Calculated properties

Compound	Space group	Theory	Remark	Lowest zone-center optical phonon frequency (negative if imaginary) [cm^-1]
TiSnS4	P21/c	PET-OMAD-S (machine-learned potential)	-	57.64
Ti5RhPd4	P4/mmm	DFT (PBEsol)	-	51.85
HfMn2P2	I4/mmm, #139	PET-OMat-S (machine-learned potential)	-	103.1
Rh6CoPt2	C2/m, #12	MACE-MPA-0 (machine-learned potential)	-	108.0
Li3OsO4	C2/m	SevenNet-l3i5 (machine-learned potential)	not the ground state	116.0
Ta4WRu	P4/mmm, #123	DFT (PBEsol)	-	74.44
LaGaSe2	Pmc21	PET-OMat-S (machine-learned potential)	-	61.27
Rh2PdSn	I4/mmm, #139	DFT (PBEsol)	-	134.3
TaNb2Mo3	Amm2	PET-OMAD-S (machine-learned potential)	-	121.7
TaFeGe	P63mc, #186	PET-OMat-S (machine-learned potential)	-	102.8
MoNi2Si2	P4/mbm, #127	MACE-MPA-0 (machine-learned potential)	-	103.8
MgLaNO	Pca21, #29	SevenNet-l3i5 (machine-learned potential)	-	92.08